Simulation summary

scalar-relativistic ωB97M-V gives an isolated pair of neutral Ni and Lu atoms (lowest electronic state found, spin-unrestricted) (remark: unlike r2SCAN's) a N↑ − N↓ at 0.4 Å separation of 3 and a N↑ − N↓ at 0.8 Å separation of 1.